First-principles data

Crystal & Space group & Case & Theory & Substitution energy [eV] \\
\hline
GeSiN2O & P21 & B substituting for Si, 1 in 6 & DFT (PBEsol) & 3.06 \\